DFT results

rocksalt BaO with 2 Ba replaced by Mg in a supercell of 16 formula units, one special quasirandom structure, relaxed to σ = 0, space group Cm, pseudocubic a ≤ b ≤ c, single-domain, T = 0 K, constant strain
functional: DFT (LDA)
remark: the same calculation in r2SCAN+rVV10 missed its lab check; the cell is polar, so this may be a frozen ferroelectric's response
smallest principal component of the static permittivity tensor: 29.6
second-largest eigenvalue of the total (electronic + ionic) dielectric tensor: 30.2
highest principal value of the static permittivity tensor: 32.3

BaTiO3 (perovskite, 8 f.u.) with In-for-Ti substitution (×2) and O vacancy (×1), 0 K clamped monodomain response, lowest-energy atomic arrangement found, zero-stress geometry in P1, axes a_pc ≤ b_pc ≤ c_pc
functional: r2SCAN+rVV10 with PBEsol's Born charges and ε∞
remark: this method missed its lab check
smallest principal component of the static permittivity tensor: 24.6
second-largest eigenvalue of the total (electronic + ionic) dielectric tensor: 30.0
highest principal value of the static permittivity tensor: 30.9

perovskite SrTiO3/SrHfO3 (001) superlattice, 2 and 2 cation planes in turn, stress-free, space group Pmc21, pseudocubic axes a ≤ b, single domain at 0 K and fixed strain
functional: DFT-PBEsol
remark: the same calculation in r2SCAN+rVV10 missed its lab check; the cell is polar, so this may be a frozen ferroelectric's response; omits the quantum motion that keeps real SrTiO3 non-polar
smallest principal component of the static permittivity tensor: 31.2
second-largest eigenvalue of the total (electronic + ionic) dielectric tensor: 38.2
highest principal value of the static permittivity tensor: 47.5

a (001) superlattice of perovskite SrTiO3 and SrZrO3, 2 and 2 cation planes in turn, stress-free, space group Pmc21, pseudocubic axes a ≤ b, single domain at 0 K and fixed strain
functional: DFT-PBEsol
remark: the same calculation in r2SCAN+rVV10 missed its lab check; the cell is polar, so this may be a frozen ferroelectric's response; omits the quantum motion that keeps real SrTiO3 non-polar
smallest principal component of the static permittivity tensor: 33.6
second-largest eigenvalue of the total (electronic + ionic) dielectric tensor: 40.5
highest principal value of the static permittivity tensor: 56.3

rock-salt SrO with 1 Mg for Sr in 16 formula units, stress-free, space group R3m, pseudocubic axes a ≤ b ≤ c, single domain at 0 K and fixed strain
functional: DFT-PBEsol
remark: the same calculation in r2SCAN+rVV10 missed its lab check
smallest principal component of the static permittivity tensor: 18.2
second-largest eigenvalue of the total (electronic + ionic) dielectric tensor: 18.2
highest principal value of the static permittivity tensor: 19.2

K/Ta co-doped perovskite BaTiO3 (1 K_Ba + 1 Ta_Ti per 8 f.u.), one special quasirandom structure, relaxed to σ = 0, space group Cm, pseudocubic a ≤ b ≤ c, single-domain, T = 0 K, constant strain
functional: DFT (LDA)
remark: the same calculation in r2SCAN+rVV10 missed its lab check; the cell is polar, so this may be a frozen ferroelectric's response
smallest principal component of the static permittivity tensor: 48.2
second-largest eigenvalue of the total (electronic + ionic) dielectric tensor: 77.9
highest principal value of the static permittivity tensor: 82.1

rocksalt MgO with 8 Mg replaced by Cd in a supercell of 16 formula units, single stress-free SQS, space group P1, pseudocubic axes a ≤ b ≤ c, single-domain response at 0 K and constant strain
functional: r2SCAN+rVV10 with PBEsol's Born charges and ε∞
remark: this method missed its lab check; r2SCAN+rVV10 misses the rise in permittivity seen in real (Be,Mg)O films
smallest principal component of the static permittivity tensor: 19.9
second-largest eigenvalue of the total (electronic + ionic) dielectric tensor: 22.7
highest principal value of the static permittivity tensor: 29.5

perovskite BaTiO3 supercell of 8 formula units with 1 Ti replaced by Mg and another 1 by W, T = 0 K, single domain, strain fixed at the zero-stress geometry, most favorable configuration found, SG Cm, pseudocubic a ≤ b ≤ c
functional: DFT (LDA)
remark: the same calculation in r2SCAN+rVV10 missed its lab check; the cell is polar, so this may be a frozen ferroelectric's response
smallest principal component of the static permittivity tensor: 57.2
second-largest eigenvalue of the total (electronic + ionic) dielectric tensor: 116
highest principal value of the static permittivity tensor: 127

rutile cell of 16 TiO2 formula units with substitution of 1 Zn for Ti and 2 F for O, most stable configuration found, fully relaxed (zero stress), space group C2/m, rutile cell axes ordered a ≤ b, single domain, clamped, 0 K
functional: r2SCAN+rVV10 with PBEsol's Born charges and ε∞
remark: this method missed its lab check; a very soft mode makes the permittivity uncertain along one axis; functionals disagree on whether it's polar; undoped rutile TiO2 comes out much too soft
smallest principal component of the static permittivity tensor: 186
second-largest eigenvalue of the total (electronic + ionic) dielectric tensor: 406
highest principal value of the static permittivity tensor: 970

(In, F) co-substituted perovskite CaTiO3 (1 In on Ti sites and 1 F on O sites per 8 formula units), 0 K clamped monodomain response, lowest-energy atomic arrangement found, zero-stress geometry in P1, axes a_pc ≤ b_pc ≤ c_pc
functional: r2SCAN+rVV10 with PBEsol's Born charges and ε∞
remark: this method missed its lab check; functionals disagree on how polar it is; the cell is polar, so this may be a frozen ferroelectric's response; r2SCAN+rVV10 overestimates undoped CaTiO3's permittivity
smallest principal component of the static permittivity tensor: 81.6
second-largest eigenvalue of the total (electronic + ionic) dielectric tensor: 113
highest principal value of the static permittivity tensor: 152

Ruddlesden-Popper Sr4Ti3O10 supercell (2 f.u.) containing 2 La and 2 Na on the Sr sublattice, lowest arrangement found, stress-free, space group Pc, the ideal Ruddlesden-Popper cell's axes a ≤ b, single domain at 0 K and fixed strain
functional: r2SCAN+rVV10 with PBEsol's Born charges and ε∞
remark: this method missed its lab check; the Ruddlesden-Popper cell can't hold tilts that may lower it; the cell is polar, so this may be a frozen ferroelectric's response; its symmetry isn't settled; its force constants are noisier than usual
smallest principal component of the static permittivity tensor: 19.2
second-largest eigenvalue of the total (electronic + ionic) dielectric tensor: 91.7
highest principal value of the static permittivity tensor: 105

anatase TiO2 with 2 W for Ti and 1 Ti vacancy in 16 formula units, lowest arrangement found, stress-free, space group C2, the ideal anatase cell's axes a ≤ b, single domain at 0 K and fixed strain
functional: DFT (LDA)
remark: the same calculation in r2SCAN+rVV10 missed its lab check
smallest principal component of the static permittivity tensor: 23.0
second-largest eigenvalue of the total (electronic + ionic) dielectric tensor: 51.1
highest principal value of the static permittivity tensor: 54.1

rutile cell of 16 TiO2 formula units with substitution of 1 La for Ti and 1 Cl for O, most stable configuration found, fully relaxed cell, monoclinic Cm, parent rutile axes with a ≤ b, monodomain, constant strain, T = 0 K
functional: r2SCAN+rVV10 with PBEsol's Born charges and ε∞
remark: this method missed its lab check; the rutile cell can't hold a distortion that may lower it; a very soft mode makes the permittivity uncertain along one axis; functionals disagree on whether it's polar; the cell is polar, so this may be a frozen ferroelectric's response; its symmetry isn't settled; undoped rutile TiO2 comes out much too soft
smallest principal component of the static permittivity tensor: 37.0
second-largest eigenvalue of the total (electronic + ionic) dielectric tensor: 107
lower bound on the highest principal static permittivity: 200

rocksalt BaO with 1 Ba replaced by Mg in a supercell of 16 formula units, T = 0 K, single domain, constant-strain conditions, stress-free R3m geometry, pseudo-cubic c ≥ b ≥ a
functional: r2SCAN+rVV10 with PBEsol's Born charges and ε∞
remark: this method missed its lab check; the cell is polar, so this may be a frozen ferroelectric's response
smallest principal component of the static permittivity tensor: 34.3
second-largest eigenvalue of the total (electronic + ionic) dielectric tensor: 35.3
highest principal value of the static permittivity tensor: 35.3

perovskite BaTiO3 supercell of 8 formula units with 1 Ti replaced by Ga and another 1 by Ta, T = 0 K, single domain, strain fixed at the zero-stress geometry, most favorable configuration found, SG Cm, pseudocubic a ≤ b ≤ c
functional: r2SCAN+rVV10 with PBEsol's Born charges and ε∞
remark: this method missed its lab check; the cell is polar, so this may be a frozen ferroelectric's response
smallest principal component of the static permittivity tensor: 32.1
second-largest eigenvalue of the total (electronic + ionic) dielectric tensor: 63.4
highest principal value of the static permittivity tensor: 70.7

perovskite BaTiO3 with 1 Sc for Ti and 1 Nb for Ti in 8 formula units, lowest arrangement found, stress-free, space group Cm, pseudocubic axes a ≤ b ≤ c, single domain at 0 K and fixed strain
functional: DFT (LDA)
remark: the same calculation in r2SCAN+rVV10 missed its lab check; the cell is polar, so this may be a frozen ferroelectric's response
smallest principal component of the static permittivity tensor: 37.3
second-largest eigenvalue of the total (electronic + ionic) dielectric tensor: 89.4
highest principal value of the static permittivity tensor: 104